- alpha-cristobalite SiO₂ (101) surface carrying 4.9 × 10¹⁴ single silanols/cm², band of the umbrella of CH3 bonded to Si (3 modes per cell) at the reacting site before the step O-SiMe3* + SiH2Cl2 → O-SiH2Cl* + SiMe3Cl (earlier: SiMe3(NMe2) binds at O-H and loses NMe2 as HNMe2), A_cell = 1.6 nm²: GGA-PBEsol (remark: such values missed their lab check in r2SCAN+rVV10) harmonic wavenumber (intensity-weighted mean) 1216 cm-1
- β-Si3N4(10-10) with 4.5 NH2 and 4.5 NH per nm², band of the Si-N stretch of NH2 bonded to Si (3 modes per cell), 1.3 nm² cell: HSE06-D3(BJ) (remark: such values missed their lab check in r2SCAN+rVV10) harmonic wavenumber (intensity-weighted mean) 875 cm-1